{"formula": "NiAs-type SeTi", "xc": "N12", "density of states within about 0.4 eV of the Fermi level [states/eV per atom]": 0.580}
{"formula": "FeCoZnSi", "sg": "Pmma", "case": "2 + 2 superlattice", "xc": "PBEsol+SOC", "density of states within about 0.4 eV of the Fermi level [states/eV per atom]": 0.745, "largest spin moment on one atom [μB]": 0.485, "largest orbital moment on one atom, in size [μB]": 0.026}
{"formula": "BNiPd", "sg": "P4/mbm", "case": "(1,1) superlattice", "xc": "r2SCAN", "density [g/cm³]": 9.520, "mean distance to the nearest neighbour [Å]": 2.116, "lattice constant a [Å]": 5.195, "lattice constant c [Å]": 4.548, "mean distance from Ni to its 15 nearest neighbours [Å]": 2.578, "mean distance from Pd to its 15 nearest neighbours [Å]": 2.630}
{"formula": "Co2Pt", "sg": "Pnma", "xc": "PBEsol", "density of states within about 0.4 eV of the Fermi level [states/eV per atom]": 1.130, "spin polarisation near the Fermi level [%]": -50.60, "largest spin moment on one atom [μB]": 1.742}
{"formula": "BCGa2Hf4", "sg": "R3m", "case": "(1,1) superlattice", "xc": "HSE06", "computed band gap [eV]": 0.00}
{"formula": "stannite Cu2CdGeSe4", "sg": "I-42m", "xc": "r2SCAN", "energy of formation [eV per atom]": -0.42}
{"formula": "B4Ir3Pu2Rh3", "sg": "P6/mmm", "case": "(1,1) superlattice", "xc": "PBEsol", "volume [Å³ per atom]": 13.0}
{"formula": "In4TeS", "sg": "Cm", "case": "1 + 1 superlattice", "xc": "MS-PBEl", "density of states within about 0.4 eV of the Fermi level [states/eV per atom]": 0.299}
{"formula": "AgCsCuRbTe2", "sg": "P3m1", "case": "(1,1) superlattice", "xc": "r2SCAN", "energy of formation [eV per atom]": -0.72}
{"formula": "hexagonal B2Nb", "xc": "PBEsol", "volume [Å³ per atom]": 9.1}
{"formula": "CaCl3Na", "sg": "R3c", "xc": "HSE06+BSE", "binding energy of the lowest direct exciton [eV]": 0.904, "energy of the lowest bright exciton [eV]": 5.999, "refractive index at 589 nm with excitons": 1.764}
{"formula": "Cu4Ge2SSe4Te", "sg": "Cm", "case": "(1,1) superlattice", "xc": "N12", "energy of formation [eV per atom]": -0.18}